formula  case  theory  remark  result
H2 dissociation (H2* → 2 H*) on Ir(111) with 7.8 preadsorbed NH per nm²  surface cell area 1.03 nm²  harmonic transition-state theory on optB88-vdW//rev-vdW-DF2  the same calculation in rev-vdW-DF2 missed its lab check on clean surfaces' barriers; the layer rearranges into a lower form than its reference; the layer has a lower arrangement that the search missed; the barrier may be too high, as the path starts above the reactants' lowest state; counts from the reactant's rearranged layer; the top may be too high, as its layer is in a higher form than the reactant's; the saddle is mainly another motion than the bond's breaking  log10 of the forward rate constant in s⁻¹ (200 °C) 5.5; log10 of the forward rate constant in s⁻¹ (300 °C) 6.8; log10 of the forward rate constant in s⁻¹ (400 °C) 7.6
*SiH4 → *SiH3 + *H on the Si/Ti-terminated Ti5Si3(0001) facet  -  harmonic transition-state theory on RPBE//rev-vdW-DF2  the program warned about an electronic state; it probably has a faster way to split  log10 of the forward rate constant in s⁻¹ (200 °C) 8.4; log10 of the forward rate constant in s⁻¹ (300 °C) 9.2; log10 of the forward rate constant in s⁻¹ (400 °C) 9.8; log10 of the backward rate constant in s⁻¹ (300 °C, per site at unit coverages) 0.5; log10 of the reaction probability per collision from the gas (300 °C) 0.0
CH3CH(CH3)OH* dissociation to CH3CH(CH3)O* + H* on O/Ru(0001) with 9.8 O atoms/nm²  surface cell area 1.02 nm²  harmonic transition-state theory on rev-vdW-DF2  this method missed its lab check on clean surfaces' barriers; may be too fast, as any rise to the separated fragments isn't counted  log10 of the forward rate constant in s⁻¹ (200 °C) 1.0; log10 of the forward rate constant in s⁻¹ (300 °C) 3.0; log10 of the forward rate constant in s⁻¹ (400 °C) 4.5
the reaction ZrCp2* → Zr(cyclo[CCHCHCHCH])(Cp)* + H* on Al-terminated D023-ZrAl3(110)  -  harmonic transition-state theory on RPBE//rev-vdW-DF2  -  log10 of the forward rate constant in s⁻¹ (200 °C) 3.5; log10 of the forward rate constant in s⁻¹ (300 °C) 5.0; log10 of the forward rate constant in s⁻¹ (400 °C) 6.1
H-elimination step cyclo[CH2CH2CH2CHCH]* → cyclo[CH2CH2CHCHCH]* + H* on a HfN(100) slab with Hf/N termination  -  harmonic transition-state theory on r²SCAN+rVV10//rev-vdW-DF2  the same calculation in rev-vdW-DF2 missed its lab check on barriers  log10 of the forward rate constant in s⁻¹ (200 °C) 4.7; log10 of the forward rate constant in s⁻¹ (300 °C) 6.2; log10 of the forward rate constant in s⁻¹ (400 °C) 7.2; log10 of the backward rate constant in s⁻¹ (300 °C, per site at unit coverages) 3.2; log10 of the reaction probability per collision from the gas (300 °C) 0.0
the reaction CO* → C* + O* on Al-terminated NiAl(100)  -  harmonic transition-state theory on optB88-vdW//rev-vdW-DF2  the same calculation in rev-vdW-DF2 missed its lab check on barriers  log10 of the forward rate constant in s⁻¹ (200 °C) 9.0; log10 of the forward rate constant in s⁻¹ (300 °C) 9.7; log10 of the forward rate constant in s⁻¹ (400 °C) 10.1; log10 of the backward rate constant in s⁻¹ (300 °C, per site at unit coverages) -6.7; log10 of the reaction probability per collision from the gas (300 °C) 0.0
decomposition of RuH2(PF3)4* to RuH2(PF3)3* + PF3* on Al-terminated RuAl(100) with an overlayer of 14.9 Al atoms nm⁻²  surface cell area 1.61 nm²  harmonic transition-state theory on RPBE//rev-vdW-DF2  the layer is metastable; may be too fast, as any rise to the separated fragments isn't counted; the reactant is unbound in this method, so this means little  log10 of the forward rate constant in s⁻¹ (200 °C) 7.1; log10 of the forward rate constant in s⁻¹ (300 °C) 8.3; log10 of the forward rate constant in s⁻¹ (400 °C) 9.1
Si3H8* → SiH3SiH2SiH2* + H* over Ni-terminated δ-Ni2Si(100) (axes b < a < c) in the presence of 5.7 Cl per nm²  surface cell area 1.05 nm²  harmonic transition-state theory on optB88-vdW//rev-vdW-DF2  the same calculation in rev-vdW-DF2 missed its lab check on clean surfaces' barriers; an adsorbed state may be short-lived; it may split as it lands  log10 of the forward rate constant in s⁻¹ (200 °C) 8.2; log10 of the forward rate constant in s⁻¹ (300 °C) 8.7; log10 of the forward rate constant in s⁻¹ (400 °C) 9.0
the reaction HCOOH* → HCOO* + H* on Rh(211) precovered with 2.8 CH2CHCH2 per nm²  1.07 nm² cell  harmonic transition-state theory on r²SCAN+rVV10//rev-vdW-DF2  the same calculation in rev-vdW-DF2 missed its lab check on clean surfaces' barriers; the slab's lower magnetic state isn't used  log10 of the forward rate constant in s⁻¹ (200 °C) 11.9; log10 of the forward rate constant in s⁻¹ (300 °C) 12.1; log10 of the forward rate constant in s⁻¹ (400 °C) 12.3; log10 of the backward rate constant in s⁻¹ (300 °C, per site at unit coverages) 3.5
Ni(NO)_ads → Ni_ads + NO_ads step on the Al-terminated Ni2Al3(10-11) surface  -  harmonic transition-state theory on rev-vdW-DF2  this method missed its lab check on barriers; a ligand is bound by another atom than usual  log10 of the forward rate constant in s⁻¹ (200 °C) 10.3; log10 of the forward rate constant in s⁻¹ (300 °C) 10.7; log10 of the forward rate constant in s⁻¹ (400 °C) 11.0
reaction MoCp(CO)2(NO)* + O* → Mo(cyclo[CCHCHCHCH])(CO)2(NO)* + OH* on Mo(321) precovered with 10.8 O per nm²  surface cell area 1.67 nm²  harmonic transition-state theory on rev-vdW-DF2  this method missed its lab check on clean surfaces' barriers; may be too fast, as any rise to the separated fragments isn't counted  log10 of the forward rate constant in s⁻¹ (200 °C, per site at unit coverages) -14.7; log10 of the forward rate constant in s⁻¹ (300 °C, per site at unit coverages) -9.8; log10 of the forward rate constant in s⁻¹ (400 °C, per site at unit coverages) -6.4
dissociation of adsorbed Co(CO)3(NO) into adsorbed Co(CO)2(NO) and CO on Si-terminated CoSi2(111) with 8.1 preadsorbed H atoms per nm²  surface cell area 1.12 nm²  harmonic transition-state theory on RPBE//rev-vdW-DF2  the layer rearranges into a lower form than its reference; counts from the reactant's rearranged layer; the top may be too high, as its layer is in a higher form than the reactant's; may be too fast, as any rise to the separated fragments isn't counted; the reactant is unbound in this method, so this means little  log10 of the forward rate constant in s⁻¹ (200 °C) -0.6; log10 of the forward rate constant in s⁻¹ (300 °C) 1.5; log10 of the forward rate constant in s⁻¹ (400 °C) 3.1